Calculated properties

C₁₂H₁₂S₄ (space group P2₁/c), at 2 GPa by DD-RSH-CAM → theoretical direct gap Eg,dir 2.949 eV